* Cr4Mo2Nb (No. 166): MACE-MPA-0 (machine-learned potential) elastic constant C44 114.6 GPa, VRH Poisson's ratio 0.353, isotropic aggregate VP 6.706 km s⁻¹, polycrystalline transverse sound velocity 3.192 km s⁻¹, θD from elastic constants 444.0 K